Calculated properties

a bilayer of α-In2Se3 (fourfold side up) on α-In2Se3 (fourfold side down) in AbBcA AcBbA stacking (under -2% biaxial strain, stacking listed bottom to top, anions in uppercase) was studied in rev-vdW-DF2 (remark: not checked against measurements; a layer's own planes slip at some shifts, so it may keep its form only by symmetry; sensitive to the choice of valence shells), where its stacking energy with respect to AbBcA BaCcB equals 98.12 meV per unit cell and its vertical distance between the nearest atomic planes of adjacent layers equals 3.781 Å.